DFT results

| Crystal | Space group | System | Functional | Remark | Result | measured |
|---|---|---|---|---|---|---|
| monoclinic Zr₂SrBaAs₄O₁₆ | C2/m, No. 12 | - | PBEsol | - | calculated energy band gap 3.49 eV | - |
| monoclinic Ca₂GeO₄ (calcium orthogermanate) | P2₁/c, No. 14 | - | rigid-ion Morse (force field) | without LO-TO splitting | ω_max(Γ) 892 cm-1 | - |
| CoReSe4 | Cmmm | - | MVS | - | DOS near EF (about ±0.2 eV) 0.842 states/eV per atom | - |
| cubic Mo₂Ta | Fd3̄m, No. 227 | - | MS-B86bl | - | volume 16.9 A^3/atom | - |
| orthorhombic In₂B₂N₃Sb | Imm2, No. 44 | - | AM05 | - | DOS near EF (about ±0.2 eV) 0.185 states/eV per atom | - |
| monoclinic CH₇P₇O₄ | Pc, No. 7 | - | rev-vdW-DF2 | - | CBM effective mass 2.58 m₀ | - |
| trigonal IrRu | P3̄m1, No. 164 | - | rev-vdW-DF2 | - | avg. Fermi velocity vF 5.151 10⁵ m/s | - |
| rhombohedral Zn₂Hg₂CdS₅ | R3m, No. 160 | external pressure of 2 GPa | HSE06 | - | calculated minimum vertical band gap 1.306 eV; harmonic mean of the directional hole effective masses 0.378 m₀ | - |
| As₂Se₃ (arsenic triselenide) | - | nanosheet, in-plane strain: +1.2%, biaxial | r²SCAN | without LO-TO splitting | ω_max(Γ) 261 cm-1 | - |
| Nb2PtNi3 | Pmm2 | - | PET-OMat-S (machine-learned potential) | - | volume 14.0 A^3/atom | - |
| LiZrNiIn | P4222 | - | HSE06 | doubtful: it includes the strain energy of another functional's geometry | total-energy difference E − E(ordered F4̄3m) 266.1 meV atom⁻¹ | - |
| tetragonal Ni₂ZrSiGe | I4mm, No. 107 | - | PET-OMat-S (machine-learned potential) | - | formation energy per atom -0.69 eV per atom | - |
| PbZnBiH | P3m1 | - | PBEsol | without LO-TO splitting | ω_max(Γ) 1293 cm-1 | - |
| rhombohedral Fe₁₇La₂ | R3̄m, No. 166 | (0001)-plane biaxial strain: -1% | HSE06 | - | DOS near EF (about ±0.4 eV) 0.416 states/eV per atom; spin polarization P close to the Fermi level -42.17 %; max. atomic spin moment ms 3.002 μ_B | - |
| tetragonal GaMnCo₂ | P4/mmm, No. 123 | P4/mmm atomic arrangement with 67% mixed pairs | r²SCAN | - | DOS near EF (about ±0.4 eV) 0.820 states/eV per atom; spin polarization P close to the Fermi level 4.43 %; max. atomic spin moment ms 3.306 μ_B; total-energy difference E − E(ordered Fm3̄m) 39.34 meV atom⁻¹ | GaMnCo2 (L21, Fm-3m): ordered moment 3 μB (for Mn) |
| tetragonal In₂Ta₃Zr₃ | I4mm, No. 107 | - | r2SCAN+SOC | - | DOS near EF (about ±0.2 eV) 0.753 states/eV per atom | - |